Calculated properties

Formula  Case  Functional  Remark  E_act vs. separately adsorbed reactants [eV]
Langmuir–Hinshelwood step acac(a) + HCOOH(a) → Hacac(a) + HCOO(a) over Mo(111)  Hacac: acetylacetone (enol), acac: acetylacetonate  optB88-vdW//rev-vdW-DF2  the same calculation in rev-vdW-DF2 missed its lab check  0.75
surface step CHCHCHCH* + O* → CHCHCHC* + OH* on the (0001) face of ruthenium  -  RPBE//rev-vdW-DF2  -  1.46